tetragonal BaScSe2F (space group P4/mmm); DFT-r2SCAN; me* (∥ ab): 0.27 m₀; effective mass of electrons along the crystallographic c axis: 3.0 m₀